Li2FeI4 (space group Pnma) was studied in r2SCAN+rVV10, where its formation energy from the elements equals -0.89 eV atom⁻¹.

Within r2SCAN, ThCr2Si2-type LaCo2Si2 (space group I4/mmm) is found to have a formation energy from the elements of -0.65 eV atom⁻¹.

Within PBE0, SrZrSi2O7 (space group P2_1/c) is found to have a formation energy from the elements of -3.23 eV atom⁻¹.

CaSiAsP (space group I2_12_12_1) was studied in r2SCAN, where its formation energy from the elements equals -0.74 eV atom⁻¹.

Ag2CdSiTeS3 (space group Cm) was studied in r2SCAN+rVV10, where its formation energy from the elements equals -0.44 eV atom⁻¹.

Within r2SCAN, Ba3InN (space group Pm-3m) (ISPIN = 1) is found to have a formation energy from the elements of -0.50 eV atom⁻¹.

Cu16RuMo7O32 (space group P1) was studied in r2SCAN, where its formation energy from the elements equals -1.30 eV atom⁻¹.

Er2WO6 (space group P2/c) was studied in r2SCAN, where its formation energy from the elements equals -3.37 eV atom⁻¹.

copper(II) arsenate (Cu3(AsO4)2) (space group P-1) was studied in r2SCAN, where its formation energy from the elements equals -1.08 eV atom⁻¹. In experiments on Cu3(AsO4)2 (P21/c), the formation enthalpy is -1522.6 kJ/mol (298 K).

Gd11Ni4In9 (space group Cmmm) was studied in r2SCAN, where its formation energy from the elements equals -0.57 eV atom⁻¹.

Fe3PdAs8 (space group P2/m) was studied in r2SCAN, where its formation energy from the elements equals -0.18 eV atom⁻¹.

BaLaZnTe3 (space group Pnma) was studied in r2SCAN+rVV10, where its formation energy from the elements equals -1.45 eV atom⁻¹.

In3GaO6 (space group Ia-3) was studied in HSE06, where its formation energy from the elements equals -1.67 eV atom⁻¹.

Within r2SCAN, AlZr4N3 (space group P63/mmc) is found to have a formation energy from the elements of -1.58 eV atom⁻¹.

zinc perrhenate (ZnRe2O8) (space group P-3m1) was studied in rev-vdW-DF2, where its formation energy from the elements equals -1.69 eV atom⁻¹.

LaBiO3 (space group R3c) was studied in B3LYP, where its formation energy from the elements equals -2.44 eV atom⁻¹.